DFT results

Within DD-r²SCAN, Ga on the Hf site (Ga(Hf)) in HZO [Pc] (total spin moment of 1 μB in the 0 charge state and 0 μB in the -1 charge state) (remark: the same atoms are lower as another defect; from an extrapolated curve; such barriers missed their lab check, and real ones can be far lower) is found to have an electron capture barrier from Marcus theory (initial charge state 0) of 2.38 eV.